Within GGA-PBEsol, BaSrZr<sub>2</sub>O<sub>6</sub> [Amm2] (-0.75% axial strain in the [010] direction) is found to have a mean electron mass of 0.51 m_e.

Within DFT-LDA, ordered Cd<sub>0.5</sub>Zn<sub>0.5</sub>S [P6<sub>3</sub>mc] is found to have a mean electron mass of 0.14 m_e.